First-principles data

Calculations on Be on Ga's site next to S on As's site in CuAu-I ordered InGaAs2 (P-4m2) (In and Ga in alternate (001) planes (the real alloy is mostly random), charge 0, Cs symmetry, atom: the defect's Be, with 1 S and 3 As as neighbours) with DFT-r2SCAN yield a maximum eigenvalue of the atom's 3×3 on-site Hessian block (all other atoms frozen) of 5.93 eV/Å², a second-largest eigenvalue of the single-atom Hessian (all other atoms frozen) of 5.68 eV/Å² and an on-site IFC (softest axis, other atoms fixed) of 3.11 eV/Å².

Calculations on an O atom (bonded to 2 In and 1 Zn at 1.92 to 2.22 Å) in amorphous In-Ga-Zn oxide (In:Ga:Zn = 3:1:1) (defect-free, quenched sample 5) with HSE06 on r²SCAN geometries (remark: such values missed their lab check; a learned potential made the glass) yield a ¹⁷O QCC (C_Q) of 5.73 MHz.